First-principles data

According to r²SCAN + T-matrix and Boltzmann transport, Co_C in beta-SiC (charge +2, 1 unpaired electron, Co relaxed off the site, like an interstitial beside a vacancy, no free-carrier scattering, 1e20 defects/cm³) (remark: this method missed its lab check on dopants that give free carriers; the defect's scattering is probably a little low; leaves out scattering by the defect's spin or reorientation; may not be converged in the phonon mesh; rough, as a distortion around the defect is nearly unstable) has a lattice thermal conductivity κL at 300 K including only the force-constant perturbation of the defect of 163 W/(m K).